Simulation summary

## Fe6PdPt in P4/mmm
MACE-MPA-0 (machine-learned potential) results
E$_{mix}$ (ref. Fe$_3$Pt and Fe$_3$Pd, both Pm$\bar{3}$m): 1.584 meV per atom